Computed values

| compound | space group | functional | electron effective mass [mₑ] |
|---|---|---|---|
| C10H20I2N2O2Si2 | P21/c | r2SCAN+rVV10 | 19.00 |
| LaZn3As3 | P63/mmc | r²SCAN | 0.50 |
| Ge(BF4)2 | C2 | r2SCAN+rVV10 | 1.90 |
| RbHgMnCl5 | C2/c | r2SCAN+U+rVV10 | 0.75 |
| Cs2DyCl5 | Pnma | r2SCAN+rVV10 | 1.60 |
| C18H10FeN6Ni | Pnnm | r2SCAN+rVV10 | 2.20 |
| CrTiO3(OH) | Pmc21 | r2SCAN+U | 3.60 |
| Cu2CdSiSeS3 | Cm | r²SCAN | 0.21 |
| Cs3LaBi2Se6 | C2/m | r2SCAN+rVV10 | 0.68 |
| RbKNbCl6 | P-31c | r2SCAN+rVV10 | 13.00 |
| Li3AgO3 | P42/mnm | r²SCAN | 1.50 |
| PmTmCl3 | C2/m | r2SCAN+rVV10 | 1.70 |